First-principles data

## HfN (hafnium(III) nitride) (Fm3̄m), interstitial Ga
PBEsol on r²SCAN geometries results
remark: not checked against measurements; it pushes an atom of N off its site
solution energy of Ga relative to bulk Ga: 8.66 eV

## WSi₂ (tungsten silicide) (I4/mmm), interstitial N, lowest-energy site, N coordinated by 2 Si and 2 W, relative to gas-phase N₂
r2SCAN results
remark: not checked against measurements
solution energy E_sol excluding zero-point energy: 3.22 eV
zero-point-corrected energy of solution ΔE_sol: 3.26 eV

## NbC (Fm-3m), N trapped at a vacancy of C, N next to 6 Nb, including the vacancy's formation, N taken from N2 gas, removed C referred to the pure element
PBEsol on rescaled r²SCAN geometries results
remark: not checked against measurements; the defect's cell may have distorted, which slightly raises its energy
solution energy E_sol excluding zero-point energy: -1.08 eV
dissolution energy with r2SCAN zero-point correction: -1.08 eV

## Mo₃Si (trimolybdenum silicide) (Pm3̄n), Be atom occupying a Mo lattice site
optB86b-vdW on r²SCAN geometries results
remark: not checked against measurements
Be impurity formation energy, referenced to bulk Be and bulk Mo: 1.42 eV

## RuTi (Pm-3m), Na on Ru's site
optB86b-vdW on r²SCAN geometries results
remark: not checked against measurements
Na impurity formation energy, referenced to bulk Na and bulk Ru: 4.02 eV

## interstitial Rh atom in a-SiOₓ (x = 1.5), charge state +3, EF at midgap, averaged over the lowest-energy site of each cell
DD-PBE0 on r²SCAN geometries results
remark: not checked against measurements; the glass is a bond-switching model; the glass settled further in some cells
E_sol vs. isolated Rh atom: 2.71 eV

## AlOs (Pm3̄m), Rh atom occupying an Al lattice site, rich limits from the elemental reference phases or the onset of spontaneous vacancy formation, neglecting secondary compound phases
r2SCAN results
remark: not checked against measurements
Rh impurity formation energy in the Os-rich limit, referenced to bulk Rh: 1.19 eV
Rh impurity formation energy in the Al-rich limit, referenced to bulk Rh: 2.08 eV

## Ni₃Si (trinickel silicide) (Pm3̄m), Fe atom occupying a Si lattice site, rich limits from the elemental reference phases or the onset of spontaneous vacancy formation, neglecting secondary compound phases
PBEsol on r²SCAN geometries results
remark: not checked against measurements
Fe impurity formation energy in the Ni-rich limit, referenced to bulk Fe: 0.12 eV
Fe impurity formation energy in the Si-rich limit, referenced to bulk Fe: 2.24 eV

## MoC (molybdenum monocarbide) (P6̄m2), Rh atom occupying a Mo lattice site
PBEsol on r²SCAN geometries results
remark: not checked against measurements
Rh impurity formation energy, referenced to bulk Rh and bulk Mo: 1.73 eV

## Ni2Si (Pnma), Pt on Si's site, rich limits set by the pure elements or spontaneous vacancies, ignoring other compounds
RPBE on r²SCAN geometries results
remark: not checked against measurements
Pt impurity formation energy in the Ni-rich limit, referenced to bulk Pt: 0.10 eV
Pt impurity formation energy in the Si-rich limit, referenced to bulk Pt: 1.64 eV

## CoSi₂ (cobalt disilicide) (Fm3̄m), interstitial Re
optB86b-vdW on r²SCAN geometries results
remark: not checked against measurements
solution energy of Re relative to bulk Re: 0.63 eV

## TaN (P-62m), interstitial Cu
optB86b-vdW on r²SCAN geometries results
remark: not checked against measurements; may not be converged with the cell's size; it pushes an atom of N off its site
solution energy of Cu relative to bulk Cu: 6.78 eV

## Ta2C (P-3m1), In on Ta's site, rich limits set by the pure elements or spontaneous vacancies, ignoring other compounds
optB86b-vdW on r²SCAN geometries results
remark: not checked against measurements
In impurity formation energy in the Ta-rich limit, referenced to bulk In: 3.33 eV
In impurity formation energy in the C-rich limit, referenced to bulk In: 2.34 eV

## additional magnesium atom in the amorphous Nb₂O₅ matrix, charge state +2, EF at midgap, averaged over the lowest-energy site of each cell
HSE06 on r²SCAN geometries results
remark: not checked against measurements; a learned potential made the glass; the glass settled further in some cells
E_sol vs. isolated Mg atom: -7.32 eV

## single Ga interstitial in low-density amorphous SiO₂, charge state +2, EF at midgap, averaged over the lowest-energy site of each cell
r2SCAN results
remark: not checked against measurements; the glass is a bond-switching model
solution energy referenced to bulk Ga: 4.66 eV
E_sol vs. isolated Ga atom: 1.82 eV

## Ga₂O₃ in the amorphous state, one Ne atom, min.-energy site, 1 cell, d(center–nearest atom) = 2.28 Å in pristine glass, min. contact d(Ne···O) = 2.46 Å
r²SCAN on r²SCAN+rVV10 geometries results
remark: not checked against measurements; a learned potential made the glass; bonds of the glass change
ΔE_sol (free gas → dissolved state, negative if exothermic): 0.50 eV

## Ti (titanium) (P6₃/mmc), interstitial Zn
RPBE on r²SCAN geometries results
remark: not checked against measurements; it pushes an atom of Ti off its site
solution energy of Zn relative to bulk Zn: 2.11 eV

## Hf₂Si₂O₅N₂ in the amorphous state, one H2O molecule, min.-energy site, 1 cell, d(center–nearest atom) = 2.21 Å in pristine glass, min. contact d(H···O) = 1.48 Å
r²SCAN+rVV10 results
remark: not checked against measurements; a learned potential made the glass; for the intact gas, which may also react with the glass
ΔE_sol (free gas → dissolved state, negative if exothermic): -1.35 eV
zero-point energy correction to the solution energy: 0.11 eV

## Ta₂N (tantalum heminitride) (P3̄1m), interstitial C, ground-state site, C source: CH₄, by-product: H₂
r²SCAN+rVV10 on rescaled r²SCAN geometries results
remark: not checked against measurements; the lowest interstitial has a host atom off its site, which may take a high barrier to reach; in the undisturbed crystal it would dissolve less, bind to vacancies more strongly and perhaps move faster
solution energy E_sol excluding zero-point energy: 0.86 eV
dissolution energy with r2SCAN zero-point correction: 0.32 eV

## an extra Sb atom in phosphosilicate glass with one P to eight Si, charge +2, Fermi level at mid-gap, mean over cells' lowest sites
PBEsol on r²SCAN geometries results
remark: not checked against measurements; the glass is a bond-switching model
solution energy referenced to bulk Sb: 3.90 eV
E_sol vs. isolated Sb atom: 0.80 eV

## additional iridium atom in the amorphous Y₂Si₂O₇ matrix, q = 0, ensemble mean over amorphous models, lowest-energy site in each
HSE06 on r²SCAN geometries results
remark: not checked against measurements; a learned potential made the glass; the glass settled further in some cells
E_sol vs. isolated Ir atom: -2.46 eV

## As₂Se₃ in the amorphous state, one CO molecule, min.-energy site, 1 cell, d(center–nearest atom) = 2.67 Å in pristine glass, min. contact d(C···Se) = 3.16 Å
r²SCAN on r²SCAN+rVV10 geometries results
remark: not checked against measurements; a learned potential made the glass
ΔE_sol (free gas → dissolved state, negative if exothermic): 0.16 eV

## TiC (titanium(IV) carbide) (Fm3̄m), Be atom occupying a C lattice site, rich limits from the elemental reference phases or the onset of spontaneous vacancy formation, neglecting secondary compound phases
RPBE on r²SCAN geometries results
remark: not checked against measurements
Be impurity formation energy in the Ti-rich limit, referenced to bulk Be: 2.12 eV
Be impurity formation energy in the C-rich limit, referenced to bulk Be: 2.63 eV

## AlN₂Ti (I4₁/amd), C trapped at a vacancy of Ti, C next to 1 N, one Al atom moved from its own site to a site of Ti, host N displaced off the lattice sites, including the vacancy's formation, C taken from diamond, removed Ti referred to the pure element
RPBE on rescaled r²SCAN geometries results
remark: not checked against measurements; a site further from the vacancy may bind it more
solution energy E_sol excluding zero-point energy: 6.38 eV